Calculated properties

formula, case, method, remark, result
Si(100)-(2×1):Cl with one Cl per dimer atom, "etch step (*Si)2(*SiCl)SiCl + CF2(g) → (*Si)2SiCl-CF2-*SiCl (CF2 inserting into the Si-Si dimer bond), 1.18 nm² surface cell", r2SCAN+rVV10, not checked against measurements, reactant adsorption energy (negative if bound) -0.13 eV; ΔE_rxn from isolated reactants to product -2.30 eV
α-cristobalite SiO2(101) with 4.9 single silanols per nm², "etch step (*O)3GeF + HF(g) → (*O)2GeF2 + *OH (HF breaking the Ge-O back bond; Ge in place of the reacting Si atom), 1.63 nm² cell", r2SCAN+rVV10, not checked against measurements, reactant adsorption energy (negative if bound) -0.69 eV; ΔE_rxn from isolated reactants to product -0.25 eV; reaction energy from separated reactants to product at the most favorable site found -0.35 eV